Computed values

With r2SCAN meta-GGA, we obtain for Ta3Nb2Pt (No. 123) a reflectance at 450 nm of 52 %, a reflectance at 550 nm of 62 %, a reflectance at 633 nm of 64 % and a reflectance at 650 nm of 65 %.
Calculations on HfTiZn6 (P-6m2) with r2SCAN meta-GGA yield a Hf 5d PDOS at E_F (states/eV/Hf atom) of 1.08, a Ti 3d PDOS at E_F (states/eV/Ti atom) of 1.70 and a Zn 3d PDOS at E_F (states/eV/Zn atom) of 0.017.
Calculations on ordered Mg0.5Hg0.5S (No. 33) with r2SCAN + SOC yield an energy separation of the spin-split valence bands of 0.00 meV, an α (VB spin splitting) of 0.07 eV Å and a SOC-induced conduction-band spin splitting of 0.00 meV.
Calculations on SrCo2GeAs (I4mm) with r2SCAN meta-GGA yield a maximum spin moment within an atomic sphere of 1.01 Bohr magnetons and an energy difference E_non-AM − E_AM between the most stable non-altermagnetic and altermagnetic orders of -79 meV per magnetic atom.
Calculations on C3H6AuIN2S (No. 14) with r2SCAN+rVV10 yield a hull distance of 146 meV/atom, an energy of cohesion of 4.09 eV per atom, a density of 3.94 g cm⁻³ and a heat of formation with spin-orbit effects included of -0.150 eV per atom.
Calculations on K5AuO2Br2 (No. 55) with r2SCAN+rVV10 yield a Br NQCC (absolute value) of 11.9 MHz and a highest ν_NQR(Br) of 6.10 MHz.
Calculations on Ni2InSn2 (No. 59) with r2SCAN meta-GGA yield a Fermi-level density of states g(E_F) in the presence of SOC of 0.29 per eV per atom.
With r2SCAN+U, we obtain for Co6O5F7 (No. 1) a J_s of 0.062 T.
Calculations on Ag2BeSiO4 (No. 29) with r2SCAN meta-GGA yield a formation energy of -1.92 eV per atom.
With r2SCAN meta-GGA, we obtain for Th6TcPb2 (P-62m) a Bader partial charge averaged over Th sites of 0.82 e, a Bader partial charge averaged over Tc sites of -1.83 e and a Bader partial charge averaged over Pb sites of -1.54 e.
Calculations on Cu2Mn3Cr(PO4)6 (No. 1) with r2SCAN+U yield a Cu 3d orbital occupancy per atom of 9.1, a centre of gravity of the occupied Cu 3d states with respect to the top of the valence band of -4.42 eV, a Mn 3d orbital occupancy per atom of 4.8, a centre of gravity of the occupied Mn 3d states with respect to the top of the valence band of -4.72 eV, a Cr 3d orbital occupancy per atom of 4.0 and a centre of gravity of the occupied Cr 3d states with respect to the top of the valence band of -2.39 eV.
With r2SCAN+rVV10 shifted to the HSE06 gap, we obtain for Rb3GaS3 (C2/m) an index of refraction at 589 nm for light polarized 33° from the c-axis of 1.91, an index of refraction for b-polarized light (589 nm) of 1.97 and a refractive index n at 47° from [100] (λ = 589 nm) of 1.99.
Calculations on BaV10S16 (No. 2) with r2SCAN meta-GGA yield an elastic shear modulus of 39.9 GPa, an elastic modulus of 98.7 GPa, a Poisson's ratio of 0.24, a density of 3.80 g cm⁻³, a bulk modulus B of 61.5 GPa and a Ranganathan–Ostoja-Starzewski anisotropy index of 0.24.
With r2SCAN meta-GGA, we obtain for MgZnIn14 (P4/mmm) a worst-axis ρ_0λ of 11.1 ×10⁻¹⁶ Ω m².
Calculations on Ba3Ga2Te6 (No. 15) with r2SCAN+rVV10 yield a valence-band separation E_v1 − E_v2 of 0.22 eV.
With r2SCAN meta-GGA, we obtain for Dy2ReC2 (No. 62) a plasma frequency of 2.51 eV, an rms electron group velocity at E_F of 3.13 ×10⁵ m/s, a ρ_0λ product of 27.5 ×10⁻¹⁶ Ω m², a plasma frequency along the direction where it is lowest of 2.22 eV, a maximum plasma frequency of 2.81 eV and a ρλ along the most favorable axis of 21.2 ×10⁻¹⁶ Ω m².
With r2SCAN meta-GGA, we obtain for ZrPd6Pt2 (C2/m) a reflectance at 450 nm of 57 %, a reflectance at 550 nm of 61 %, a reflectance at 633 nm of 65 % and a reflectance at 650 nm of 66 %.
Calculations on Li2PdPb2 (Fddd) with r2SCAN meta-GGA yield a density of states at the Fermi energy of 0.36 per eV per atom.
Calculations on Sr2MnNi3Ge4 (No. 115) with r2SCAN meta-GGA yield a C11 of 152 GPa, a C12 of 36.1 GPa, a C13 of 67.7 GPa, a C33 of 124 GPa, a C44 of 59.6 GPa and a C66 of 33.1 GPa.
Calculations on PdPt2Se4 (Fd-3m) with r2SCAN meta-GGA yield a ratio of absorption cross-section to particle volume for a small sphere suspended in water at wavelengths of 400 to 700 nm of 18 μm²/μm³ and a ratio of absorption cross-section to particle volume for a small sphere suspended in water at wavelengths of 700 to 1350 nm of 3.4 μm²/μm³.
Calculations on K3InPa2Te6 (No. 12) with r2SCAN+rVV10 yield a calculated energy band gap of 0.55 eV.
Calculations on LiNpBr5 (No. 15) with HSE06 hybrid DFT yield a calculated direct band gap of 2.91 eV.
Calculations on TaFe4Zn (No. 216) with r2SCAN meta-GGA yield a volume scaling exponent of the magnetic moment of 1.41 and a bulk modulus B of 171 GPa.
Calculations on BaAgAuGeSe4 (No. 5) with r2SCAN+rVV10 shifted to the HSE06 gap yield a calculated energy difference ΔE (absorption onset minus band gap) of 1.15 eV, a direct absorption edge (α = 10 μm⁻¹) of 2.67 eV, an absorption coefficient at 589 nm from direct transitions of 1.4 per μm and an ideal solar cell efficiency for a 0.5 μm thick absorber with direct absorption only of 14.3 %.